Crystal; Space group; Case; Method; Remark; Shortest distance from C to the nearest C [Å]; Shortest distance from C to the nearest Co [Å]; Shortest distance from C to the nearest Si [Å]; Shortest distance from Co to the nearest Co [Å]; Shortest distance from Co to the nearest Si [Å]; Shortest distance from Si to the nearest Si [Å]
CoSi2; Fm-3m, #225; C atoms dispersed at random in the lattice interstices, concentration of 5.8 per 100 lattice sites, initially placed at the site identified by a DFT search; PBEsol; the interstitials may not be on their most stable site; 2.73; 1.80; 1.75; 3.57; 2.14; 2.33